When V_{Y} in C-type yttria (charge 0, spin 1/2, on the Y site with 6 O at a mean 2.28 Å, about C2 symmetry, nucleus: Y with 6 O at 2.23 to 2.35 Å, 5.02 Å from the atom with the most spin, mean of 2 alike) is calculated with r2SCAN on HSE06 geometries (remark: the isotropic part lacks core polarization), the isotropic part of the ⁸⁹Y hyperfine tensor is -1.12 MHz and the axial component b of the ⁸⁹Y hyperfine tensor (where A∥ = a + 2b) is -0.27 MHz.